DFT results

According to r2SCAN+rVV10, TiBa2Se4 (10-1) (P2_1/m) (terminated by Ba over Se) has a mean tensile surface stress (τ_11 + τ_22)/2 of 0.1 N/m.
According to r2SCAN+rVV10, the (01-1) surface of C7H8CuIN2O (P-1) (ending in H (out of OH2) over OH (out of OH2) and CH) has a mean tensile surface stress (τ_11 + τ_22)/2 of 0.1 N/m.